First-principles data

Q: What does HSE06+D3(BJ) give for RbTaOIBr3 (P1, No. 1) (remark: doubtful)?
A: The orientationally averaged effective hole mass (harmonic average) is 1.017 m_0.

Q: What does r²SCAN give for BaMgH2O2At2 (Cm, No. 8)?
A: The orientationally averaged effective hole mass (harmonic average) is 0.932 m_0.